Compound	Space group	Theory	Remark	Result
Ga3Al2As4Sb	R3m	r2SCAN+SOC	-	formation energy -0.5 eV/atom
AlSe	Fm-3m	PBEsol	-	density of states within about 0.2 eV of the Fermi level 0.445 states/eV per atom; mean Fermi velocity 8.796 10⁵ m/s
Mg2LaZn2	I4/mmm, #139	HSE06	-	bulk modulus 50 GPa
ordered Cs0.2Rb0.4K0.4H	C2/m, #12	r2SCAN	-	bulk modulus 12 GPa
Ca2PtB	R3m, #160	rSCAN	doubtful	mean Fermi velocity 3.759 10⁵ m/s
ZnPbF6	R-3, #148	LDA	-	formation energy -2.2 eV/atom
Li2CrOCl5	Cm, #8	PBEsol+SOC	-	net magnetic moment 0.1 μB/atom
MgY2ScP	P4/mmm, #123	HISS	-	volume 28 Å³/atom